Simulation summary

- hexagonal IrB in P-6m2, Cl interstitial (Cl_{i}): DFT-r2SCAN lattice volume expansion due to a single chlorine interstitial 25.8 Å3, change in total magnetic moment of the cell on adding one Cl atom 0.00 μ_B
- rhombohedral ordered Ba0.5Sr0.5O in R-3m, Cl interstitial (Cl_{i}): DFT-r2SCAN (remark: with one O atom pushed out of its site) lattice volume expansion due to a single chlorine interstitial 33.6 Å3
- rhombohedral ordered ZnTe0.5Se0.5 in R3m, Cl interstitial (Cl_{i}): r2SCAN+rVV10 lattice volume expansion due to a single chlorine interstitial 26.3 Å3, change in total magnetic moment of the cell on adding one Cl atom 1 μ_B
- hexagonal ZnHf3N2 in P6_3/mmc, Cl interstitial (Cl_{i}): DFT-r2SCAN lattice volume expansion due to a single chlorine interstitial 0.4 Å3, change in total magnetic moment of the cell on adding one Cl atom 0.00 μ_B
- monoclinic ordered NiGe0.5Si0.5 in P2_1/m, Cl interstitial (Cl_{i}): DFT-r2SCAN lattice volume expansion due to a single chlorine interstitial 30.5 Å3, change in total magnetic moment of the cell on adding one Cl atom 0.00 μ_B
- Hf5ZrN5 in C2/m, interstitial Cl: DFT-r2SCAN (remark: with one N atom pushed out of its site) lattice volume expansion due to a single chlorine interstitial 12.1 Å3
- orthorhombic Ru2Ge3 in Pbcn, Cl interstitial (Cl_{i}): DFT-r2SCAN lattice volume expansion due to a single chlorine interstitial 23.4 Å3, change in total magnetic moment of the cell on adding one Cl atom 0.00 μ_B
- hexagonal ordered Hf0.75Zr0.25N in P6_3/mmc, Cl interstitial (Cl_{i}): DFT-r2SCAN (remark: with one N atom pushed out of its site) lattice volume expansion due to a single chlorine interstitial 22.9 Å3
- Zr3Ta3N in Fd-3m, interstitial Cl: DFT-r2SCAN (remark: with one N atom pushed out of its site) lattice volume expansion due to a single chlorine interstitial 26.2 Å3
- rhombohedral IrO3 in R-3c, Cl interstitial (Cl_{i}): DFT-r2SCAN lattice volume expansion due to a single chlorine interstitial 24.8 Å3, change in total magnetic moment of the cell on adding one Cl atom 0.00 μ_B
- tetragonal Ni3Cu in I4/mmm, Cl interstitial (Cl_{i}): DFT-r2SCAN lattice volume expansion due to a single chlorine interstitial 21.9 Å3, change in total magnetic moment of the cell on adding one Cl atom -0.22 μ_B
- triclinic HoY3Fe4Ge8O28 in P1, Cl interstitial (Cl_{i}): r2SCAN+U (remark: 4f moments left out) lattice volume expansion due to a single chlorine interstitial 34.1 Å3, change in total magnetic moment of the cell on adding one Cl atom 1 μ_B
- monoclinic Ir2Ge5 in C2/c, Cl interstitial (Cl_{i}): DFT-r2SCAN lattice volume expansion due to a single chlorine interstitial 37.0 Å3, change in total magnetic moment of the cell on adding one Cl atom 0.00 μ_B
- orthorhombic Al5Ge in Cmmm, Cl interstitial (Cl_{i}): DFT-r2SCAN lattice volume expansion due to a single chlorine interstitial 44.2 Å3, change in total magnetic moment of the cell on adding one Cl atom 0.00 μ_B
- orthorhombic Hf3BN2 in Immm, Cl interstitial (Cl_{i}): DFT-r2SCAN (remark: with one N atom pushed out of its site) lattice volume expansion due to a single chlorine interstitial 18.4 Å3
- anticotunnite Mg2Si, Cl interstitial (Cl_{i}): DFT-r2SCAN lattice volume expansion due to a single chlorine interstitial 26.7 Å3, change in total magnetic moment of the cell on adding one Cl atom 0.00 μ_B
- orthorhombic LaInO3, Cl interstitial (Cl_{i}): DFT-r2SCAN lattice volume expansion due to a single chlorine interstitial 24.0 Å3, change in total magnetic moment of the cell on adding one Cl atom 1 μ_B
- tetragonal Co8Ga in I4/mmm, Cl interstitial (Cl_{i}): DFT-r2SCAN lattice volume expansion due to a single chlorine interstitial 21.2 Å3, change in total magnetic moment of the cell on adding one Cl atom -0.59 μ_B
- monoclinic VP4 in C2/c, Cl interstitial (Cl_{i}): DFT-r2SCAN lattice volume expansion due to a single chlorine interstitial 32.2 Å3, change in total magnetic moment of the cell on adding one Cl atom 1 μ_B
- monoclinic ZnRuO4 in P2/c, Cl interstitial (Cl_{i}): DFT-r2SCAN lattice volume expansion due to a single chlorine interstitial 22.9 Å3, change in total magnetic moment of the cell on adding one Cl atom 2.97 μ_B
- rhombohedral Sc3Zr5N8 in R-3m, Cl interstitial (Cl_{i}): DFT-r2SCAN (remark: with one N atom pushed out of its site) lattice volume expansion due to a single chlorine interstitial 23.5 Å3
- BiIn4Te3 in I4/mmm, interstitial Cl: r2SCAN+rVV10 lattice volume expansion due to a single chlorine interstitial 51.2 Å3, change in total magnetic moment of the cell on adding one Cl atom 0.00 μ_B
- hexagonal Pd2Ge, Cl interstitial (Cl_{i}): DFT-r2SCAN lattice volume expansion due to a single chlorine interstitial 28.1 Å3, change in total magnetic moment of the cell on adding one Cl atom 0.00 μ_B
- ZrGe2 in Cmcm, interstitial Cl: DFT-r2SCAN lattice volume expansion due to a single chlorine interstitial 35.8 Å3, change in total magnetic moment of the cell on adding one Cl atom 0.00 μ_B
- cubic Fe2CoSn in F-43m, Cl interstitial (Cl_{i}): DFT-r2SCAN lattice volume expansion due to a single chlorine interstitial 31.0 Å3, change in total magnetic moment of the cell on adding one Cl atom 3.55 μ_B
- orthorhombic Cd2ZnTe2Se in Cmc2_1, Cl interstitial (Cl_{i}): r2SCAN+rVV10 lattice volume expansion due to a single chlorine interstitial 21.0 Å3, change in total magnetic moment of the cell on adding one Cl atom 1 μ_B
- HfTaN2 in Pbcm, interstitial Cl: DFT-r2SCAN lattice volume expansion due to a single chlorine interstitial 24.1 Å3, change in total magnetic moment of the cell on adding one Cl atom 0.00 μ_B
- orthorhombic Pd2Te in Pnma, Cl interstitial (Cl_{i}): DFT-r2SCAN lattice volume expansion due to a single chlorine interstitial 22.2 Å3, change in total magnetic moment of the cell on adding one Cl atom 0.00 μ_B
- hexagonal Pd2Si in P-62m, Cl interstitial (Cl_{i}): DFT-r2SCAN lattice volume expansion due to a single chlorine interstitial 25.2 Å3, change in total magnetic moment of the cell on adding one Cl atom 0.00 μ_B
- cubic ScHf3N4 in Pm-3m, Cl interstitial (Cl_{i}): DFT-r2SCAN (remark: with one N atom pushed out of its site) lattice volume expansion due to a single chlorine interstitial 24.3 Å3
- Y2Zr2N3 in C2/m, interstitial Cl: DFT-r2SCAN (remark: with one N atom pushed out of its site) lattice volume expansion due to a single chlorine interstitial 6.9 Å3
- orthorhombic ordered TiGe0.5Si1.5 in Pmmn, Cl interstitial (Cl_{i}): DFT-r2SCAN lattice volume expansion due to a single chlorine interstitial 32.0 Å3, change in total magnetic moment of the cell on adding one Cl atom 0.00 μ_B